[DFT-r2SCAN] Mg2CdTe3(010) surface [Cc], 13.7 Å film: VBM depth below vacuum = 5.99 eV
[r²SCAN+rVV10] NaAlP2Se6 [C2], two-dimensional crystal, 1 layer: VBM depth below vacuum = 6.44 eV
[HISS] KPbP(11-20) surface [P63mc], 6.2 Å film: VBM depth below vacuum = 3.88 eV
[r²SCAN+D4] In3Al2P5(010) surface [Cm], 4.0 Å film: VBM depth below vacuum = 5.88 eV
[MS1] Ga2AlB2P5(010) surface [Cm], 5.3 Å film: VBM depth below vacuum = 5.54 eV
[DFT-r2SCAN] Pb2CdSe2Te(10-10) surface [P-3m1], 11.1 Å film: VBM depth below vacuum = 5.11 eV
[HISS+SOC] BaMgPF [P4/nmm], (101) surface, 7.8 Å film: VBM depth below vacuum = 4.93 eV
[HLE16] SrZrO3(001) surface [C2/c], 5.5 Å film: VBM depth below vacuum = 7.24 eV
[WC] Pb4STe3(100) surface [C2/m], 21.8 Å film: VBM depth below vacuum = 5.10 eV
[DFT-r2SCAN] ErAgTe2(001) surface [P-421m], 9.4 Å film (remark: doubtful: the cell isn't fully relaxed): VBM depth below vacuum = 5.39 eV
[WC] BeZnS2(100) surface [Pna21], 12.4 Å film: VBM depth below vacuum = 6.26 eV
[rev-vdW-DF2] tetragonal zircon BiVO4 [I41/amd], (100) surface, 7.3 Å film: VBM depth below vacuum = 7.61 eV
[WC] BiSbSeTe2, two-dimensional crystal (remark: doubtful): VBM depth below vacuum = 5.11 eV
[DFT-PBEsol] BaYNO(010) surface [Pca21], 8.4 Å film: VBM depth below vacuum = 2.22 eV
[r²SCAN+rVV10] GeSi5(001) surface [P2/c], 12.3 Å film, hydrogen-capped (remark: doubtful: the cells may differ in a second way, such as a distortion that only some of them made, so their differences needn't come from the stated change): VBM depth below vacuum = 5.14 eV
[HISS+SOC] SrLaAgSe3(100) surface [P21/m], 15.3 Å film: VBM depth below vacuum = 5.92 eV
[r²SCAN+D4] Ga3N2P [Cmc21], (110) surface, 10.2 Å film: VBM depth below vacuum = 5.97 eV
[DFT-HSE06] RbNaHgF6(11-20) surface [P312], 8.8 Å film: VBM depth below vacuum = 8.20 eV
[HSE03] SiAsS [P-1], sheet, 2 layers: VBM depth below vacuum = 5.75 eV
[r²SCAN+D3(BJ)] ZrSHBr [R3m], sheet, 2 layers (remark: doubtful): VBM depth below vacuum = 7.01 eV
[BEEF-vdW] Mg2C(111) surface [Fm-3m], 15.7 Å film: VBM depth below vacuum = 3.19 eV
[DFT-HSE06] Cd5OS4(100) surface [I-4m2], 4.1 Å film (remark: doubtful: the cells may differ in a second way, such as a distortion that only some of them made, so their differences needn't come from the stated change): VBM depth below vacuum = 6.21 eV
[TASK] Po3Bi2 [R-3m], sheet, 1 layer: VBM depth below vacuum = 5.02 eV
[DFT-r2SCAN] Ba2Nb2O7 [C2/m], (110) surface, 12.4 Å film: VBM depth below vacuum = 6.31 eV
[TM] BiSbSe2Te [P21/m], two-dimensional crystal, 2 layers: VBM depth below vacuum = 5.44 eV
[SG4] CdZn2S2Te [P3m1], (11-20) surface, 4.1 Å film: VBM depth below vacuum = 5.71 eV
[DFT-r2SCAN] Ga6Se5S, two-dimensional crystal (remark: doubtful): VBM depth below vacuum = 6.12 eV
[SOGGA] MgInBr3(010) surface [Pnma], 3.9 Å film: VBM depth below vacuum = 6.16 eV
[DFT-HSE06] Ca2AuBi [Fm-3m], (110) surface, 10.6 Å film: VBM depth below vacuum = 3.35 eV
[rVV10] TlOCl [Pmmn], two-dimensional crystal, 1 layer: VBM depth below vacuum = 7.66 eV
[DFT-r2SCAN] MgHfPt2Sb2(110) surface [I-42d], 4.5 Å film: VBM depth below vacuum = 4.21 eV
[DFT-PBEsol] Rb2KAs [P63/mmc], (0001) surface, 10.7 Å film: VBM depth below vacuum = 2.00 eV